- reduced-density amorphous InGaZnO4 (ρ = 5.24 g cm⁻³), O atom (bonded to 1 In and 2 Zn; 2.98 Å from the defect) at interstitial H (charge -1; as H on metal; nearest metals Zn at 1.6 Å, Zn at 2.6 Å, Ga at 2.7 Å, Zn at 3.1 Å and In at 3.1 Å): LAK on r²SCAN geometries (remark: such values missed their lab check; a learned potential made the glass; usually not the lowest form at this charge) C_Q (e²qQ/h) of ¹⁷O 4.31 MHz
- a-Ga-Zn-O (cation ratio Ga:Zn = 1:2), O atom (bonded to 4 Zn at 1.94 to 2.03 Å), melt-quench model no. 2, without defects: r2SCAN (remark: such values missed their lab check; a learned potential made the glass) C_Q (e²qQ/h) of ¹⁷O -1.97 MHz, electric field gradient asymmetry parameter 0.74
- amorphous phase of In-Ga-Zn-O with 4:1:1 cation stoichiometry, O atom (bonded to 3 In and 1 Zn; 2.83 Å from the defect) at interstitial H (charge -1; as H on metal; nearest metals Zn at 1.8 Å, In at 1.8 Å, In at 2.8 Å, Ga at 2.9 Å and In at 3.0 Å): r2SCAN (remark: such values missed their lab check; a learned potential made the glass; usually not the lowest form at this charge) C_Q (e²qQ/h) of ¹⁷O 2.30 MHz, electric field gradient asymmetry parameter 0.17
- amorphous In-Ga-Zn oxide (In:Ga:Zn = 2:1:1), O atom (bonded to 2 In, 1 Ga and 1 Zn at 1.89 to 2.28 Å), defect-free, quenched sample 2: r²SCAN with semicore states (remark: such values missed their lab check; a learned potential made the glass) C_Q (e²qQ/h) of ¹⁷O -2.02 MHz
- amorphous phase of In-Ga-Zn-O with 4:2:3 cation stoichiometry, O atom (bonded to 1 In and 2 Ga; 3.68 Å from the defect) at an O vacancy (charge +2; the missing O was bonded to 3 In; nearest metals In at 2.3 Å, In at 2.4 Å, In at 2.7 Å, Ga at 3.0 Å and Zn at 3.1 Å): r2SCAN (remark: such values missed their lab check; a learned potential made the glass; includes a lasting rearrangement of the glass) C_Q (e²qQ/h) of ¹⁷O 3.71 MHz, electric field gradient asymmetry parameter 0.46
- a-Ga-Zn-O (cation ratio Ga:Zn = 1:5), O atom (bonded to 1 Ga and 2 Zn; 3.00 Å from the defect) at an O vacancy holding one H (charge +1; as H on metal; the missing O was bonded to 1 Ga and 3 Zn; nearest metals Zn at 1.5 Å, Zn at 2.1 Å, Zn at 2.1 Å, Ga at 2.4 Å and Zn at 3.4 Å): HSE06 on r²SCAN geometries (remark: such values missed their lab check; a learned potential made the glass; the sign means little, as η is near 1) C_Q (e²qQ/h) of ¹⁷O -4.68 MHz
- a-Ga-Zn-O (cation ratio Ga:Zn = 2:1), O atom (bonded to 2 Ga and 1 Zn at 1.89 to 2.03 Å), melt-quench model no. 1, without defects: r2SCAN (remark: such values missed their lab check; a learned potential made the glass) C_Q (e²qQ/h) of ¹⁷O 3.79 MHz, electric field gradient asymmetry parameter 0.46
- a-Ga-Zn-O (cation ratio Ga:Zn = 5:1), O atom (of a hydroxyl; neighbours Ga at 1.95 Å (which has 4 O), Ga at 1.99 Å (5 O); H at 0.977 Å; 0.98 Å from the defect) at interstitial H (charge +1; as a hydroxyl; nearest metals Ga at 2.5 Å, Ga at 2.5 Å, Zn at 2.6 Å, Zn at 2.9 Å and Ga at 3.1 Å): HSE06 on r²SCAN geometries (remark: such values missed their lab check; a learned potential made the glass) C_Q (e²qQ/h) of ¹⁷O -6.31 MHz, electric field gradient asymmetry parameter 0.84
- amorphous phase of In-Ga-Zn-O with 5:1:6 cation stoichiometry, O atom (bonded to 2 In and 1 Zn; to 2 In, 1 Ga and 1 Zn without the defect; 2.67 Å from the defect) at an O vacancy holding one H (charge -1; as H on metal; the missing O was bonded to 1 In, 1 Ga and 2 Zn; nearest metals Zn at 2.0 Å, In at 2.1 Å, Zn at 2.3 Å, Ga at 2.4 Å and Zn at 2.9 Å): r2SCAN (remark: such values missed their lab check; a learned potential made the glass; it may ionize in a larger cell; metals trap two of the electrons, and in HSE06 such forms are almost never as stable as charge +1) C_Q (e²qQ/h) of ¹⁷O 5.37 MHz, electric field gradient asymmetry parameter 0.12
- amorphous phase of In-Ga-Zn-O with 1:3:6 cation stoichiometry, O atom (bonded to 2 Ga and 2 Zn; 2.96 Å from the defect) at interstitial H (charge -1; as H on metal; nearest metals Zn at 1.7 Å, In at 1.9 Å, Zn at 2.8 Å, Zn at 2.9 Å and Zn at 3.2 Å): LAK on r²SCAN geometries (remark: such values missed their lab check; a learned potential made the glass; usually not the lowest form at this charge) C_Q (e²qQ/h) of ¹⁷O 2.64 MHz
- a-In-Zn-O (cation ratio In:Zn = 1:5), O atom (bonded to 1 In and 3 Zn; 3.43 Å from the defect) at interstitial H (charge -1; as a hydroxyl; nearest metals Zn at 2.4 Å, Zn at 2.5 Å, Zn at 2.5 Å, Zn at 2.6 Å and Zn at 2.7 Å): LAK on r²SCAN geometries (remark: such values missed their lab check; a learned potential made the glass; metals trap two of the electrons, and in HSE06 such forms are almost never as stable as charge +1; includes a lasting rearrangement of the glass; the sign means little, as η is near 1) C_Q (e²qQ/h) of ¹⁷O 3.04 MHz
- a-In-Ga-O (cation ratio In:Ga = 1:1), O atom (bonded to 2 In and 1 Ga; 2.89 Å from the defect) at an O vacancy holding one H (charge +1; as H on metal; the missing O was bonded to 2 In and 1 Ga; nearest metals Ga at 1.7 Å, In at 2.1 Å, In at 2.8 Å, Ga at 3.1 Å and Ga at 3.2 Å): r2SCAN (remark: such values missed their lab check; a learned potential made the glass) C_Q (e²qQ/h) of ¹⁷O 5.36 MHz, electric field gradient asymmetry parameter 0.05
- amorphous phase of In-Ga-Zn-O with 1:2:1 cation stoichiometry, O atom (bonded to 3 Ga and 1 Zn; 2.92 Å from the defect) at an O vacancy (charge 0; the missing O was bonded to 2 Ga and 1 Zn; nearest metals Ga at 1.5 Å, Ga at 1.6 Å, Zn at 2.1 Å, Zn at 3.4 Å and Ga at 3.5 Å): r2SCAN (remark: such values missed their lab check; a learned potential made the glass) C_Q (e²qQ/h) of ¹⁷O 4.02 MHz, electric field gradient asymmetry parameter 0.79
- a-In-Zn-O (cation ratio In:Zn = 1:2), O atom (bonded to 2 In and 2 Zn; 3.97 Å from the defect) at interstitial H (charge +1; as a hydroxyl; nearest metals Zn at 2.3 Å, Zn at 2.4 Å, In at 2.4 Å, Zn at 2.4 Å and In at 2.8 Å): LAK on r²SCAN geometries (remark: such values missed their lab check; a learned potential made the glass) C_Q (e²qQ/h) of ¹⁷O 3.23 MHz
- amorphous In-Ga-Zn oxide (In:Ga:Zn = 2:1:2), O atom (bonded to 3 In and 1 Zn; 3.48 Å from the defect) at an O vacancy holding two H (charge 0; as two H on metals; the missing O was bonded to 2 In and 2 Zn; nearest metals In at 2.2 Å, In at 2.2 Å, Zn at 2.6 Å, Zn at 3.1 Å and In at 3.7 Å): HSE06 on r²SCAN geometries (remark: such values missed their lab check; a learned potential made the glass) C_Q (e²qQ/h) of ¹⁷O -2.89 MHz
- a-In-Zn-O (cation ratio In:Zn = 1:1), O atom (bonded to 2 In and 2 Zn; 2.63 Å from the defect) at an O vacancy (charge 0; the missing O was bonded to 4 In; nearest metals In at 1.9 Å, In at 2.1 Å, In at 2.2 Å, In at 2.4 Å and Zn at 3.5 Å): r2SCAN (remark: such values missed their lab check; a learned potential made the glass; it may ionize in a larger cell) C_Q (e²qQ/h) of ¹⁷O -2.72 MHz, electric field gradient asymmetry parameter 0.74